Simulation summary

[GGA-PBEsol] Hf0.5Zr0.5O2:Si (Pca2₁, Si on 6.25% of cation sites), fully relaxed, one Hf15Zr15Si2O64 special quasirandom structure (SQS), single-domain, x_1 along the long axis and x_3 along P, with P referenced to fluorite (remark: not checked against measurements): C44 = 74 GPa, C55 = 28 GPa, C66 = 91 GPa
[LDA] polar o-ZrO2 co-doped on the cation sublattice with Mg (3.12%) and Mo (3.12%), fully relaxed, one Zr30MgMoO64 special quasirandom structure (SQS), single-domain, x_1 along the long axis and x_3 along P, with P referenced to fluorite (remark: not checked against measurements): C44 = 82 GPa, C55 = 88 GPa, C66 = 122 GPa
[r²SCAN] polar o-Hf0.5Zr0.5O2 co-doped on the cation sublattice with Lu (12.5%) and Ta (12.5%), fully relaxed, one Hf12Zr12Lu4Ta4O64 special quasirandom structure (SQS), single-domain, x_1 along the long axis and x_3 along P, with P referenced to fluorite (remark: not checked against measurements): C44 = 88 GPa, C55 = 82 GPa, C66 = 124 GPa
[HSE] polar orthorhombic (Pca21) Hf0.5Zr0.5O2 with Se on 3.12% of the anion sites, fully relaxed, one Hf16Zr16O62Se2 special quasirandom structure (SQS), single-domain, x_1 along the long axis and x_3 along P, with P referenced to fluorite (remark: not checked against measurements): C44 = 60 GPa, C55 = 82 GPa, C66 = 122 GPa
[LDA] polar orthorhombic Hf0.75Zr0.25O2 (space group 29) with cation-site Sr at 6.25% and compensating O vacancies on 3.12% of the O sublattice, fully relaxed, one Hf23Zr7Sr2O62 special quasirandom structure (SQS), single-domain, x_1 along the long axis and x_3 along P, with P referenced to fluorite (remark: not checked against measurements): C44 = 88 GPa, C55 = 83 GPa, C66 = 112 GPa
[GGA-PBEsol] Hf0.5Zr0.5O2 (polar orthorhombic, Pca2_1) co-doped with Al on 6.25% and Gd on 6.25% of cation sites, with charge-compensating vacancies on 3.12% of the O sublattice, fully relaxed, one Hf14Zr14Al2Gd2O62 special quasirandom structure (SQS), single-domain, x_1 along the long axis and x_3 along P, with P referenced to fluorite (remark: not checked against measurements): C44 = 57 GPa, C55 = 52 GPa, C66 = 93 GPa
[r2SCAN+rVV10] polar orthorhombic (Pca21) HfO2 with N on 3.12% of the anion sites and compensating vacancies on 1.56% of the O sites, (111) film at -2% biaxial strain, Hf32O61N2 cell, single domain, axis 1 the long one and 3 along the polarization as counted from fluorite (remark: not checked against measurements): C44 = 95 GPa, C55 = 101 GPa, C66 = 138 GPa
[GGA-PBEsol] Pca2_1 HfO2 with 12.5 cat.% Al clustered on adjacent cation sites and compensating V_O on 3.12% of O sites, zero stress, Hf28Al4O62 supercell, single domain, axis 1 ∥ long axis, axis 3 ∥ P (fluorite reference) (remark: not checked against measurements): C44 = 85 GPa, C55 = 58 GPa, C66 = 112 GPa
[LDA] ZrO2:Ce (Pca2₁, Ce on 6.25% of cation sites), Zr30Ce2O64 SQS (one configuration), (111) film, in-plane strain +2% biaxial, single domain, long axis labelled 1, polarization axis labelled 3 with its sense taken from the fluorite parent (remark: not checked against measurements): C44 = 77 GPa, C55 = 70 GPa, C66 = 106 GPa
[HSE] Hf0.5Zr0.5O2 (polar orthorhombic, Pca2_1) co-doped with Gd on 12.5% and Ce on 6.25% of cation sites, with charge-compensating vacancies on 3.12% of the O sublattice, fully relaxed, one Hf13Zr13Gd4Ce2O62 special quasirandom structure (SQS), single-domain, x_1 along the long axis and x_3 along P, with P referenced to fluorite (remark: not checked against measurements; the polar phase is strongly distorted; a more distorted form of the stress-free polar phase is lower): C44 = 71 GPa, C55 = 49 GPa, C66 = 69 GPa
[GGA-PBEsol] polar orthorhombic (Pca21) ZrO2 with N on 1.56% of the anion sites and F on 1.56% of the anion sites, stress-free, Zr32O62NF cell, single domain, axis 1 the long one and 3 along the polarization as counted from fluorite (remark: not checked against measurements): C44 = 81 GPa, C55 = 84 GPa, C66 = 118 GPa
[GGA-PBEsol] polar o-Hf0.5Zr0.5O2 co-doped on the cation sublattice with Sc (12.5%) and Nb (12.5%), fully relaxed, one Hf12Zr12Sc4Nb4O64 special quasirandom structure (SQS), single-domain, x_1 along the long axis and x_3 along P, with P referenced to fluorite (remark: not checked against measurements): C44 = 82 GPa, C55 = 82 GPa, C66 = 121 GPa
[r2SCAN+rVV10] ZrO2 (polar orthorhombic, Pca2_1) co-doped with Y on 12.5% and Ti on 6.25% of cation sites, with charge-compensating vacancies on 3.12% of the O sublattice, fully relaxed, one Zr26Y4Ti2O62 special quasirandom structure (SQS), single-domain, x_1 along the long axis and x_3 along P, with P referenced to fluorite (remark: not checked against measurements; the polar phase is strongly distorted): C44 = 70 GPa, C55 = 63 GPa, C66 = 81 GPa
[HSE] HfO2 (polar orthorhombic, Pca2_1) co-doped with La on 6.25% and Al on 6.25% of cation sites, with charge-compensating vacancies on 3.12% of the O sublattice, fully relaxed, one Hf28La2Al2O62 special quasirandom structure (SQS), single-domain, x_1 along the long axis and x_3 along P, with P referenced to fluorite (remark: not checked against measurements; the polar phase is strongly distorted): C44 = 69 GPa, C55 = 45 GPa, C66 = 79 GPa
[HSE] HfO2:Te (Pca2₁, Te on 3.12% of cation sites), fully relaxed, one Hf31TeO64 special quasirandom structure (SQS), single-domain, x_1 along the long axis and x_3 along P, with P referenced to fluorite (remark: not checked against measurements): C44 = 99 GPa, C55 = 92 GPa, C66 = 131 GPa
[r2SCAN+rVV10] polar orthorhombic Hf0.5Zr0.5O2 (space group 29) with cation-site Ba at 3.12% and compensating O vacancies on 1.56% of the O sublattice, Zr16Hf15BaO63 SQS (one configuration), (111) film, in-plane strain 0% biaxial, single domain, long axis labelled 1, polarization axis labelled 3 with its sense taken from the fluorite parent (remark: not checked against measurements): C44 = 90 GPa, C55 = 87 GPa, C66 = 120 GPa